At the DFT-r2SCAN level, the Y5Ru4Ni (110) surface (space group P4/mmm) (film thickness 7.1 Å) shows an average nearest-neighbor distance of 2.854 Å, a geometric slab thickness excluding atomic radii of 4.868 Å and a minimum atomic pair distance r_min of 2.765 Å. According to PET-OMAD-S (machine-learned potential), a Ga dopant on an Al site (GaAl) (next to 2 Ir and 6 Rh) in IrRh5Al6 (space group C2/m) (1-in-18 replacement) has a substitution energy of 0.82 eV.